First-principles data

Q: What does LDA give for Hg2Zn8S2Te7Se in C2, No. 5?
A: The volume is 26 Å³/atom.